Calculated properties

[r2SCAN ΔSCF on r2SCAN+rVV10 geometries] Ru(0001), with a quarter layer of O in hcp hollows (2×2), surface Ru atom (bonded to H, O and 9 Ru; 1.2 Å below the adsorbate-free surface's top heavy atom; one of 2 alike) beside reacted SiH2I2 (split into HISi (on O and Ru), H (on Ru) and I (on Ru)), coverage 0.99 per nm² (remark: its lab check passed, but had no case like this; other products may be lower): Ru 3d5/2 BE (vs. EF, one-point calibration to experiment) = 280.02 eV, Ru 3d5/2 relative binding energy (substrate line set to zero) = 0.02 eV, initial-state component of the Ru 3d5/2 binding energy shift with respect to the substrate line = 0.12 eV, Ru 3d5/2 XPS shift due to final-state effects, measured from the substrate's own peak = -0.10 eV
[PBEsol ΔSCF on r2SCAN+rVV10 geometries] bare RuAl (110) substrate, surface Ru atom (bonded to 6 Al and 4 Ru, and to 2 Cl of the adsorbate; 0.2 Å above the adsorbate-free surface's top heavy atom) beside reacted GeCl4 (split into ClGe (on Ru) and 3 × Cl (on Al and Ru)), θ = 1.00 nm⁻² (remark: its lab check passed, but had no case like this; its calibration, in a metal, may not carry over; other products may be lower): Ru 3d5/2 BE (vs. EF, one-point calibration to experiment) = 278.92 eV